r2SCAN on HSE06 geometries predicts that the Mg_Al-Y_Al complex in α-aluminum oxide (R-3c) (charge +1, spin 1, about C1 symmetry, nucleus: Mg with 5 O at 1.88 to 2.41 Å, part of the defect, 2.51 Å from the atom with the most spin) has a ²⁵Mg quadrupolar coupling constant C_Q of 16.1 MHz and a spin density integrated over the atom's Voronoi cell of -0.001 electrons.
DD-PBE0 on HSE06 geometries gives the B_Mg-H_i complex in magnesia (MgO) (charge +1, spin 1/2, about Cs symmetry, nucleus: Mg with 6 O at 2.07 to 2.12 Å, 4.69 Å from the atom with the most spin) (remark: this charge is never the stable one) a ²⁵Mg quadrupolar coupling constant C_Q of 2.89 MHz and a spin density integrated over the atom's Voronoi cell of 0.013 electrons.
r2SCAN on HSE06 geometries gives the Ga_Si-Mg_Si complex in 4H-silicon carbide (4H polytype, charge -1, spin 1, on the hexagonal site of Si and the quasi-cubic site of Si, about C1 symmetry, nucleus: Mg with 4 C at 2.06 to 2.16 Å, part of the defect, 2.11 Å from the atom with the most spin) (remark: the ground state is unsure) a ²⁵Mg quadrupolar coupling constant C_Q of -12.3 MHz and a spin density integrated over the atom's Voronoi cell of 0.102 electrons.
PBEsol on HSE06 geometries gives the C_O-Mg_Zr complex in monoclinic zirconium dioxide (charge -1, spin 1/2, on the O site with 3 Zr at a mean 2.09 Å, about C1 symmetry, nucleus: Mg with 6 O at 2.03 to 2.43 Å and 1 C at 2.50 Å, part of the defect, 2.5 Å from the atom with the most spin) (remark: this charge is never the stable one) a ²⁵Mg quadrupolar coupling constant C_Q of -4.36 MHz and a spin density integrated over the atom's Voronoi cell of 0.003 electrons.
PBEsol on HSE06 geometries predicts that the Mg_C-V_C complex in cubic diamond (carbon) (charge -2, spin 1, about D3d symmetry, nucleus: Mg with 6 C at 2.06 to 2.07 Å, part of the defect, 2.06 Å from the atom with the most spin) has a ²⁵Mg quadrupolar coupling constant C_Q of -8.28 MHz and a spin density integrated over the atom's Voronoi cell of 0.065 electrons.
DD-PBE0 on HSE06 geometries predicts that the Mg_Ga-Ga_i complex in monoclinic gallium(III) oxide (charge +1, spin 1/2, on the Ga site with 6 O at a mean 2.00 Å, about C1 symmetry, nucleus: Mg with 6 O at 2.01 to 2.17 Å, part of the defect, 3.22 Å from the atom with the most spin) (remark: this charge is never the stable one; the sign means little, as η is near 1) has a ²⁵Mg quadrupolar coupling constant C_Q of -2.73 MHz.
DD-PBE0 on HSE06 geometries predicts that the Mg_B-V_N complex in boron nitride (BN) (F-43m) (charge +1, spin 1/2, about C3v symmetry, nucleus: Mg with 3 N at 1.91 Å, part of the defect, 2.48 Å from the atom with the most spin) has a ²⁵Mg quadrupolar coupling constant C_Q of 4.74 MHz and a spin density integrated over the atom's Voronoi cell of 0.164 electrons.